Mg3AgCu2 [P4/mmm] by r2SCAN meta-GGA -> phonon-limited in-plane resistivity ρab at 300 K 4.140 μΩ cm, 300 K lattice-scattering resistivity along c 4.568 μΩ cm, λep 0.253, mean free path le of conduction electrons at 300 K 22.30 nm
VSe2 [R3m] by r2SCAN+D3(BJ) -> maximum local spin moment 1.103 μ_B
β-Ta2H [C222] by DFT (PBEsol) -> λep 0.379, mean free path le of conduction electrons at 300 K 9.133 nm
Ca2Ga4Se7S [Pm] by DFT (PBEsol) -> bulk modulus 38 GPa
KRbSe [F-43m] by DFT (PBEsol) -> VRH Poisson's ratio 0.305, longitudinal sound speed in the polycrystalline material 3.040 km/s, shear sound speed (polycrystalline) 1.609 km/s, Debye temperature ΘD from the average sound velocity 157.6 K
Cu5Ge [C2/m] by r2SCAN meta-GGA -> lattice parameter a 8.064 Å, b-axis length 3.667 Å, c 5.146 Å, theoretical density 8.982 g/cm³, avg. NN distance rNN 2.523 Å, lattice angle β of the conventional cell 108.5 degrees
CdSiAs2 [P-4m2] by DFT (PBEsol) (remark: without LO-TO splitting) -> top zone-centre optical mode 407 cm-1
HfAgZn [P-6m2] by HSE06 hybrid DFT -> volume 17.9 Å3/atom
Ti3VC2Ge2 [P3m1] by MACE-MPA-0 (machine-learned potential) -> formation enthalpy -0.77 eV/atom
chalcopyrite ZnSnAs2 [I-42d] by r2SCAN meta-GGA -> Γ-point frequency of the computational cell's topmost phonon branch 236.0 cm-1
Ca2HgF6 [Immm], +2.4% biaxial strain in the (001) plane, other dimensions held by r2SCAN meta-GGA -> εs 9.8
Sn3TeSe5 [R3], (0001) plane strained biaxially by +1.5% by r2SCAN+rVV10+SOC -> strain energy 4.328 meV/atom, ⟨σ∥⟩ (tension positive) 1.647 GPa
L11 PdAg [R-3m] by r2SCAN+D3(BJ)-ATM -> volume 15.8 Å3/atom
YMgAl [P-62m] by OFR2 -> formation enthalpy -0.20 eV/atom
Ta2Nb3TiC6 [P3m1] by MACE-MPA-0 (machine-learned potential) -> formation enthalpy -0.65 eV/atom
YNiZnSi2 [I-4m2] by LAK -> calculated band gap 0.00 eV
Nb2CuAg3 [P-6m2] by HSE06 hybrid DFT -> bulk modulus 140 GPa
Sc2TiN [Immm] by PBEsol+DMFT -> calculated band gap 0.00 eV
WRuCoNi [Pmmm] by DFT (PBEsol) -> formation enthalpy -0.05 eV/atom
In2Al2N3As [Cm] by DFT (PBEsol) -> lowest zone-center optical phonon frequency (negative if imaginary) 77.97 cm-1
columbite TiO2, under +1.8% shear between [001] and [100] by rigid-ion Morse (force field) -> strain energy 1.405 meV/atom, shearing stress (τ) 2.403 GPa
Sn3SeS5 [P3m1], (0001) plane strained biaxially by +1.5% by r2SCAN+D3(BJ) (remark: without LO-TO splitting) -> top zone-centre optical mode 345 cm-1
CsRbAgSb [P21/m] by r2SCAN+rVV10 -> directional harmonic mean hole mass ⟨1/mh*⟩⁻¹ 1.743 m_0
Heusler ScPd2In [Fm-3m] by PET-OMAD-S (machine-learned potential) (remark: without LO-TO splitting) -> top zone-centre optical mode 213 cm-1